First-principles data

formula; space group; theory; remark; magnetic moment [Bohr magnetons per atom]
Mo1 Pt2 Se3 Te3; Cm, No. 8; HSE06; -; 0.3
cesium tetrafluoromanganate(II); I4/mmm, No. 139; LMBJ; not the ground state; 0.7